Calculated properties

1. EuGa2 in P6/mmm, #191: r²SCAN N_5d(EF) of Eu in states/(eV·Eu atom) 0.48, N_4f(EF) of Eu in states/(eV·Eu atom) 1.63, N_4s(EF) of Ga in states/(eV·Ga atom) 0.007, N_4p(EF) of Ga in states/(eV·Ga atom) 0.34
2. Br2I4NbRb2 in C2/m, #12: r2SCAN+rVV10 size of the spin moment per niobium atom with spin-orbit interaction included 0.67 Bohr magnetons
3. LaAm5N6 in C2/m: r²SCAN volume per atom 16.1 Å³ per atom
4. Li2Ce2Ge3 in Cmcm: r²SCAN mean Bader basin volume V_Bader of Li 3.5 Å³, mean Bader basin volume V_Bader of Ce 23.2 Å³, mean Bader basin volume V_Bader of Ge 31.1 Å³
5. B2GeRu5Sc2 in P4/mbm, #127: r²SCAN Sc 3d orbital occupancy per atom 1.7, mean energy of the filled scandium 3d states measured from the Fermi level -2.20 eV, Ru 4d orbital occupancy per atom 7.4, mean energy of the filled ruthenium 4d states measured from the Fermi level -2.42 eV, Ge 4s orbital occupancy per atom 1.3, mean energy of the filled germanium 4s states measured from the Fermi level -9.58 eV
6. CoFePd4 in P4/mmm, #123: r²SCAN formation energy from the elements -0.09 eV per atom
7. Ag2C2O6Zn in R-3, #148: r²SCAN nearest-neighbour C–O distance 1.29 Å, nearest-neighbour Zn–O distance 2.09 Å, nearest-neighbour Ag–O distance 2.38 Å
8. ZnGa4As4S in R3m: r²SCAN r2SCAN Eg w/o SOC 1.04 eV